r²SCAN gives Ru substituting for Ti at the (011) twin boundary in C54 TiSi2 (3.53 solutes/nm², a < b < c setting) (remark: the solute's site lies off the boundary plane) a minimum Ru–Si separation of 2.47 Å, a net atomic charge of the Ru solute from Bader analysis of -0.71 e and an expansion normal to the boundary relative to the clean boundary of -0.05 Å.